Calculated properties

PBEsol predicts that the (001) face of Au3In2Pd4 (C2/m, No. 12) (8.3 Å slab) has an electron work function of 4.93 eV. r2SCAN gives the (100) face of Al2Ni2Sc (P4/nmm, No. 129) (7.6 Å slab) an electron work function of 4.21 eV. WC gives the (100) face of Ag6La5Sr (Cmmm, No. 65) (8.0 Å slab) an electron work function of 2.26 eV. r2SCAN+rVV10 predicts that the (001) face of Al12V (Im-3, No. 204) (11.3 Å slab) (remark: doubtful: the cells may be in different spin or electronic states, so their differences needn't come from the stated change) has an electron work function of 4.19 eV. SCAN+rVV10 gives a (100) film of ScAlGe (about 8 Å thick (on the ordered crystal's own axes), with Ga for the outermost Al) an electron work function of 3.29 eV. HISS predicts that the (110) face of Ir4Sc3Ti (P4/mmm, No. 123) (10.9 Å slab) has an electron work function of 4.23 eV. PBEsol predicts that the (101) face of B2Ta3 (P4/mbm, No. 127) (4.3 Å slab) has an electron work function of 3.95 eV. r2SCAN+SOC gives the (11-20) face of C3Ta3W (R3m, No. 160) (6.1 Å slab) an electron work function of 4.10 eV. r2SCAN predicts that the (11-20) face of CuGa4Ni2Y (R-3m, No. 166) (4.1 Å slab) has an electron work function of 4.37 eV. HSE06 gives a (010)-oriented slab of Pd6YZn5 (t_film ≈ 12 Å, surface ∥ parent {110}_tet) an electron work function of 4.22 eV. r2SCAN predicts that the (001) face of Al2CoHf (Cmcm, No. 63) (6.6 Å slab) has an electron work function of 3.92 eV. HSE06 predicts that the (311) face of Pd2Si (Fm-3m, No. 225) (11.9 Å slab) has an electron work function of 4.46 eV. When Pd2Si (P-62m) is measured, the work function is 5.1 eV.